Within r²SCAN, rhombohedral Al3GeNi5Zn (space group R3m) is found to have a shear elastic modulus of 64 GPa and a Young modulus of 171 GPa. A (111)-oriented surface of cubic OSc2 (space group Pn-3m) was studied in r2SCAN+rVV10, where its work function Φ equals 3.08 eV. Within r2SCAN+rVV10, cubic CuY (space group Pm-3m) is found to have an intermediate principal plasma energy normalized to the largest of 1, a solar absorption efficiency of a flat surface of 38 % and a daylight transmittance at a film thickness of 10 nm of 52 %. Within HSE06, on the structure from r2SCAN+U, popovite (As2Cu5O10) is found to have an ε∞ of 3.91. Within perturbation theory (r2SCAN), InGa12AlN14 (space group Pmm2) (temperature: 300, bands: hse06, carriers: holes, doping: 19) is found to have a high-frequency dielectric constant used as input to AMSET of 5.6. Within r²SCAN, monoclinic niobium oxytrifluoride (space group Cc) is found to have a heat of formation of -3.22 eV per atom. Within r2SCAN, of the electrons alone, at long wavelengths, cubic Ga4O11V2 (space group P2_13) is found to have a birefringence of 0.000 and a refractive index (RI) of 1.805. Within AMSET without the carriers' screening of phonons (r2SCAN's bands fitted to HSE06's, with spin-orbit coupling), rhombohedral LaLi6Sb3 (space group R-3m) (temperature: 900, bands: hse06, carriers: electrons, doping: 19) is found to have an n-type Seebeck coefficient S (10¹⁹ cm⁻³, 900 K, AMSET) of -142 μV K⁻¹, a (S²σ)_max (n-type, T = 900 K, AMSET) of 22.7 μW/(cm K²), a maximum n-type power factor along the best axis at 900 K (AMSET) of 33.0 μW/(cm K²), an AMSET n-type PF_best/PF_worst at 900 K and the optimal doping for the best axis of 10.8 and a peak n-type ZT at 900 K with an assumed lattice thermal conductivity of 0.96. Within HSE06, monoclinic O6Si2Ti (space group C2/c) is found to have a volume per atom of 11.7 Å3/atom. orthorhombic silicon disulfide was studied in Boltzmann equation in r2SCAN+rVV10, where its proportion of κL due to wave-like phonon tunnelling at 300 K (Boltzmann equation, r2SCAN) equals 0.85 %, its anisotropy factor κ_lat(max)/κ_lat(min) at T = 300 K from the BTE with the r2SCAN meta-GGA equals 32.18, its lattice thermal conductivity along the least conductive direction at 300 K (BTE, r2SCAN) equals 1.08 W/m·K, its mean relative phonon linewidth at 300 K (BTE, r2SCAN) equals 1.82 % and its direction-averaged lattice thermal conductivity κL at 300 K from dispersion-corrected r2SCAN equals 12.36 W/m·K. Within r2SCAN+D4, tetragonal AgLiSe (space group P4/nmm) is found to have a magnetic moment per atom of 0.00 μB per atom. trigonal Nb2Ti (space group P-3m1) was studied in r2SCAN+D4, where its magnetic moment per atom equals 0.00 μB per atom. Within r2SCAN+U, orthorhombic Cu2Ge2O7Pb (space group Cmcm) is found to have a magnetic moment per atom of 0.00 μB per atom. triclinic ordered CdSn0.25Ge0.5Si0.25As2 (space group P1) was studied in HSE06, with r2SCAN's spin-orbit correction, where its calculated photodiode band gap equals 0.63 eV. Within r²SCAN, tetragonal H12Li3MgPd2 (space group P-4m2) is found to have a heat of formation of -0.19 eV per atom. trigonal calcium magnesium nitride (space group P-3m1) was studied in r²SCAN, where its shear elastic modulus equals 82 GPa and its Young modulus equals 198 GPa.